When monoclinic AlK3P2 (space group C2/c) is calculated with MACE-MPA-0+D3(BJ) (machine-learned potential) (remark: doubtful: it relaxed to a cell whose proportions differ from the given one's by over 8%), the lowest optical-branch frequency at the BZ center (negative for an imaginary mode) is 21.54 1/cm. When tetragonal ordered LiBr0.5I0.5 (space group P4/mmm) is calculated with PET-OMat-S (machine-learned potential), the lowest optical-branch frequency at the BZ center (negative for an imaginary mode) is -90.56 1/cm.